First-principles data

Calculations on Co8Au (space group I4/mmm) with r2SCAN yield a states at Fermi level with spin-orbit coupling of 0.63 per eV per atom. Calculations on La3CTe (space group P2_1/m) with r2SCAN+rVV10 yield a states at Fermi level with spin-orbit coupling of 0.52 per eV per atom. With r2SCAN, we obtain for Mg14GaSb (space group Amm2) a states at Fermi level with spin-orbit coupling of 0.33 per eV per atom. With r2SCAN, we obtain for BaPtZn3 (space group Cmcm) a states at Fermi level with spin-orbit coupling of 0.43 per eV per atom. With r2SCAN, we obtain for Ba6AgAu2 (space group Pnnm) a states at Fermi level with spin-orbit coupling of 0.70 per eV per atom. Calculations on Hf2CrB6 (space group P6/mmm) with r2SCAN yield a states at Fermi level with spin-orbit coupling of 0.14 per eV per atom and a cohesive energy with spin-orbit coupling of 6.63 eV/atom. Calculations on ScTaRuIr (space group F-43m) with r2SCAN yield a states at Fermi level with spin-orbit coupling of 0.61 per eV per atom and a cohesive energy with spin-orbit coupling of 6.71 eV/atom. With r2SCAN+rVV10, we obtain for YbY2Te3 (space group P-3m1) a states at Fermi level with spin-orbit coupling of 0.50 per eV per atom. With r2SCAN, we obtain for Cu2Au4AlSb (space group R-3m) a states at Fermi level with spin-orbit coupling of 0.32 per eV per atom. With r2SCAN, we obtain for Nb6PdPt (space group I4/mmm) a states at Fermi level with spin-orbit coupling of 0.98 per eV per atom. Calculations on NbPd4Pt2 (space group P1) with r2SCAN yield a states at Fermi level with spin-orbit coupling of 0.62 per eV per atom. Calculations on Mg5Sb (space group Cmmm) with r2SCAN yield a states at Fermi level with spin-orbit coupling of 0.38 per eV per atom. Calculations on TaIrZn2 (space group Pmmn) with r2SCAN yield a states at Fermi level with spin-orbit coupling of 0.30 per eV per atom and a cohesive energy with spin-orbit coupling of 4.56 eV/atom. Calculations on Ta2NbIn (space group P4/mmm) with r2SCAN yield a states at Fermi level with spin-orbit coupling of 0.46 per eV per atom. With r2SCAN, we obtain for WMo2Mn5B2 (space group P4/mbm) a states at Fermi level with spin-orbit coupling of 0.63 per eV per atom. With r2SCAN, we obtain for Li4ScNp3S8 (space group R-3m) a states at Fermi level with spin-orbit coupling of 0.03 per eV per atom.